DFT results

1. Li11Ta3O12F2 (C2/m): r2SCAN+rVV10 E_form -2.79 eV atom⁻¹
2. RbAgCl2 (R-3m): r2SCAN+rVV10 E_form -1.33 eV atom⁻¹
3. lithium-doped CuGaO2 with a dopant concentration of 10^17 cm⁻³, grown at 630 °C with anion and copper shares of 0 and 1 respectively: VASP (PBEsol) (remark: an upper limit) log10 of the compensating charge density in cm⁻³ 12
4. GaSe with Cd impurities at 10^16.55 cm⁻³, grown at 740 °C under conditions corresponding to 1 on a scale from anion-poor (0) to anion-rich (1): HSE06 defect energies in mass action log10 of the free hole concentration p in cm⁻³ 15.52, log10 of the compensating charge density in cm⁻³ 13.58, chemical potential excess over saturation -0.0530 eV
5. K2ZnO2 (Ibam): r2SCAN high-frequency dielectric constant ε∞ (r2SCAN) 3.07
6. Si with 3×10¹⁶ cm⁻³ Ga at −0.25% strain: VASP (PBEsol) (remark: the next with an even envelope) spacing to the next energy level 10.4 meV
7. AcCo2P2 (I4/mmm): r2SCAN E_form -0.95 eV atom⁻¹
8. antiperovskite Fe3SnC: r2SCAN mass per unit volume 8.17 g cm⁻³, energy relative to competing phases 171 meV per atom, cohesive energy 4.80 eV atom⁻¹, density of states at the Fermi energy 0.42 per eV per atom
9. AuBe (Pm-3m), (210) surface: PBE (remark: perhaps lowered by a distortion) E_surf 1.03 J/m^2
10. GaAs with 40% GaP, doped with 10^17.9 cm⁻³ Zn, grown at 1000 °C with anion share 0.7: VASP (PBEsol with hybrid band edges) (remark: in holes, at the solubility limit) log₁₀ of the upper limit on doping in cm⁻³ 19.71
11. LuYO2Br2 (Pmma): r2SCAN mass per unit volume 6.08 g cm⁻³, energy relative to competing phases 9 meV per atom, cohesive energy 5.98 eV atom⁻¹
12. LaScGe2 (Pmmn): the learned potential PET-MAD, at its own relaxed structure and not DFT's equilibrium volume predicted by a machine-learned interatomic potential 22.95 Å3/atom, MLIP formation energy (MLIP-relaxed structures) -0.855 eV atom⁻¹, energy relative to competing phases from a machine-learning potential at its own optimized geometries 89 meV per atom